DFT results

When CaLu2O4 (#62) is calculated with DFT-r2SCAN, the ΔEf is -3.63 eV atom⁻¹.

When CaMg2Bi2 (#164) is calculated with DFT-HSE06, the magnetization M is 0.00 μB/atom.